We ran PBEsol on a cadmium atom occupying a gallium lattice site (Cd_Ga) in Ba₂Au₆ZnGa [R3̄m] (1 in 4) and found that its density of states within about 0.4 eV of the Fermi level is 0.399 states/eV per atom. When InGa₃P₂Sb₂ [C2] is calculated with DD-PBE0, the computed widest gap near the Fermi level is 0.731 eV and the computed gap between filled and empty levels is 0.731 eV. We ran r2SCAN on a zinc atom occupying a magnesium lattice site (Zn_Mg) in Mg₂NiCu₃ [R3̄m] (1 in 8) and found that its density of states within about 0.4 eV of the Fermi level is 0.382 states/eV per atom. When a (112̄0) slab of Sc₄PtNi₃ [R3̄m] (8.9 Å film) is calculated with r2SCAN+rVV10, the work function is 3.65 eV. We ran r2SCAN on a (010) slab of Ga₅PAs₂Sb₂ [Cm] (8.2 Å film) and found that its ionization potential is 5.08 eV. We ran CAM-B3LYP on a nitrogen atom occupying an oxygen lattice site (N_O) (next to 2 Fe and 2 Ti) in iron dititanate [P1̄] (1 in 20) (remark: doubtful) and found that its computed widest gap near the Fermi level is 3.863 eV. We ran r2SCAN on a (110) slab of Co₃Pt₅ [P4/mmm] (9.5 Å film) and found that its density of states within about 0.2 eV of the Fermi level is 0.787 states/eV per atom, its spin polarisation near the Fermi level is -56.92 % and its largest spin moment on one atom is 2.273 μB. When Fe substituting for Hg in Cu2HgSiS4 [Pmn21] (1 in 4) is calculated with HSE06, the substitution energy is -1.19 eV. We ran r2SCAN+rVV10 on a lead atom occupying a germanium lattice site (Pb_Ge) (site 2 of 2) in La₅Ge₂Sb [Fmmm] (1 in 8) and found that its density of states within about 0.4 eV of the Fermi level is 1.079 states/eV per atom. We ran BEEF-vdW on the (110) surface of Hf3ZrRh2 [P4/mmm] (9.2 Å film) and found that its work function is 4.00 eV. We ran PBEsol on a (111) film of Mn₈N (about 8 Å thick, with Ni for the outermost Mn) and found that its magnetic moment is 0.07 μB/atom. When a nickel atom occupying a chromium lattice site (Ni_Cr) (site 1 of 2) in Cr₂HfZrN₄ [R3m] (1 in 8) is calculated with HSE06, the net spin moment of the cell is 20.82 μB and the largest spin moment on one atom is 2.608 μB. When a tellurium atom occupying a platinum lattice site (Te_Pt) in pyrite platinum pernitride (1 in 8) is calculated with r2SCAN, the lattice constant a is 4.898 Å, the mean distance from the doped site to its 6 nearest neighbours is 2.244 Å and the change in volume per atom is 4.887 %. When a cobalt atom occupying an iron lattice site (Co_Fe) in UFe₂P₂ [I4/mmm] (1 in 10) is calculated with PBEsol, the density of states within about 0.4 eV of the Fermi level is 1.484 states/eV per atom, the spin polarisation near the Fermi level is 15.29 %, the net spin moment of the cell is 2.124 μB and the largest spin moment on one atom is 0.458 μB. We ran PBEsol on HfTiS4 [Imma] and found that its volume is 20.4 Å³/atom. We ran HSE06 on a neutral barium-site vacancy (V_Ba) in BaAu₂O₂ [I4₁/amd] (30-atom cell) and found that its computed widest gap near the Fermi level is 2.334 eV and its computed gap between filled and empty levels is 0.051 eV. We ran PBEsol+DMFT on an iron atom occupying a tin lattice site (Fe_Sn) (site 1 of 2) in tin disulfide [R3̄m] (1 in 12) and found that its largest lasting moment of a d shell in the paramagnet is 2.272 μB and its largest instantaneous moment of a d shell is 2.605 μB. We ran PBEsol on a germanium atom occupying a gallium lattice site (Ge_Ga) in Ir₂Ni₅Ga [Fmmm] (1 in 4) and found that its density of states within about 0.4 eV of the Fermi level is 1.347 states/eV per atom. When YPt₃P [Pm] is calculated with r2SCAN+rVV10+SOC, the density of states within about 0.4 eV of the Fermi level is 0.453 states/eV per atom. When an arsenic atom occupying a selenium lattice site (As_Se) (site 1 of 3) in Cd₄Hg₂S₃Se₃ [Pmm2] (1 in 6) is calculated with PBEsol, the substitution energy is 1.94 eV. When Fe₃CuSb₄Te₄ [Pm] is calculated with SOGGA (remark: not the ground state), the volume is 26.9 Å³/atom. When a neutral Bi vacancy in Bi2AsSe [R-3m] (28-atom cell, from the pure elements) is calculated with HSE06 (remark: doubtful: it includes the strain energy of another functional's geometry), the formation energy is -0.69 eV. We ran r2SCAN on a neutral silver-site vacancy (V_Ag) (next to 12 Ag) in Ag₇Al [C2/m] (32-atom cell) and found that its density of states within about 0.4 eV of the Fermi level is 0.286 states/eV per atom. When a (100) slab of InAl₄PSb₄ [I4̄] (4.8 Å film) is calculated with WC, the work function is 4.71 eV.